Computed values

- zinc-blende GaAs (space group F-43m), nearest-neighbor N_As–Si_Ga pair, charge 0, spin 1/2, about Cs symmetry: r²SCAN on HSE06 geometries (remark: this charge is never the stable one; probably depends on the cell's size) integrated spin density summed over all As sites 0.38 electrons, integrated spin density summed over all Ga sites 0.45 electrons, integrated spin density summed over all N sites 0.07 electrons, integrated spin density summed over all Si sites 0.10 electrons
- hexagonal GaN, nearest-neighbor As_N–B_Ga pair, charge +1, spin 1/2, about Cs symmetry: PBEsol on HSE06 geometries integrated spin density summed over all As sites 0.29 electrons, integrated spin density summed over all B sites 0.06 electrons, integrated spin density summed over all Ga sites 0.08 electrons, integrated spin density summed over all N sites 0.56 electrons
- rutile GeO₂, nearest-neighbor As_Ge–N_O pair, charge +1, spin 1/2, about Cs symmetry: PBEsol on HSE06 geometries integrated spin density summed over all As sites -0.01 electrons, integrated spin density summed over all Ge sites -0.01 electrons, integrated spin density summed over all N sites 0.75 electrons, integrated spin density summed over all O sites 0.28 electrons